Calculated properties

## CsSnIBr2 perovskite in P4/mmm, #123
rSCAN results
remark: doubtful: the cell and its end members may not have kept one structure
alloy formation enthalpy from the Pm-3m parent compounds CsSnI3 and CsSnBr3: 5.401 meV atom⁻¹